SrTiO3 (Pm-3m), cubic perovskite structure, in shear on (001) along [100], other stresses relaxed
functional: DFT (PBEsol)
remark: the same calculation in r2SCAN missed its lab check; in r2SCAN the structure is unstable, or nearly so, even before it's strained; earlier instabilities weren't tested
ideal shear strength (ISS) taken as the first peak in true stress: 30.9 GPa

Si (Fd-3m), ordered alloy with Ge on 1 of 2 Si sites, neutral SiGe cell of symmetry F-43m, in shear on (111) along [11-2], other stresses relaxed
functional: RPBE
remark: not checked against measurements; earlier instabilities weren't tested
ideal shear strength (ISS) taken as the first peak in true stress: 6.55 GPa
shear strain (engineering) at peak stress: 29.9 %
change in ideal shear strength relative to the pure host: -16.0 %

GaAs (F-43m), ordered alloy with P substituting for 1 of 4 As atoms, neutral Ga4As3P cell of symmetry P-43m, in shear on (111) along [11-2], other stresses relaxed
functional: r2SCAN meta-GGA
remark: not checked against measurements; another distortion may set in much earlier; earlier instabilities weren't tested
ideal shear strength (ISS) taken as the first peak in true stress: 6.70 GPa
shear strain (engineering) at peak stress: 42 %
change in ideal shear strength relative to the pure host: 5.4 %

AlN (P6$_{3}$mc), wurtzite structure, in shear on (10-11) along [-12-10], other stresses relaxed
functional: r2SCAN meta-GGA
remark: this method missed its lab check
ideal shear strength (ISS) taken as the first peak in true stress: 23.2 GPa
ideal-strength-to-shear-modulus ratio: 0.174

RuAl (Pm-3m), in shear on (001) along [100], other stresses relaxed
functional: RPBE
remark: the same calculation in r2SCAN missed its lab check; in r2SCAN an instability sets in before the peak
ideal shear strength (ISS) taken as the first peak in true stress: 20.7 GPa

Ta (Im-3m), under a constant hydrostatic tension of 2 GPa, in shear on (112) along [-1-11], other stresses relaxed, stress and strain counted from the hydrostatic state
functional: RPBE
remark: not checked against measurements; in r2SCAN an instability sets in before the peak
ideal shear strength (ISS) taken as the first peak in true stress: 5.76 GPa
shear strain (engineering) at peak stress: 19.1 %

Al (Fm-3m), in shear on (110) along [001], other stresses relaxed
functional: DFT (PBEsol)
remark: the same calculation in r2SCAN missed its lab check; in r2SCAN an instability sets in before the peak
ideal shear strength (ISS) taken as the first peak in true stress: 8.57 GPa

HfO$_{2}$ (P2$_{1}$/c), baddeleyite structure, axes a < b < c, β = 100°, in shear on (011) along [100], other stresses relaxed
functional: HSE06 on r2SCAN geometries
remark: the same calculation in r2SCAN missed its lab check; the functionals may not fail in the same way
ideal shear strength τ$_{max}$ (estimated at the strain where the r2SCAN stress peaks): 9.85 GPa

La$_{2}$O$_{3}$ (P-3m1), A-type structure, in shear on (0001) along [-12-10], other stresses relaxed
functional: RPBE
remark: the same calculation in r2SCAN missed its lab check; another distortion may set in much earlier; the functionals may not fail in the same way; the indices depend on the axes' setting, which may be turned 180° about c from the usual one
ideal shear strength (ISS) taken as the first peak in true stress: 4.15 GPa

ZrB2 (P6/mmm), AlB2-type structure, in shear on (10-10) along [-12-10], other stresses relaxed
functional: DFT (PBEsol)
remark: the same calculation in r2SCAN missed its lab check
ideal shear strength (ISS) taken as the first peak in true stress: 41.2 GPa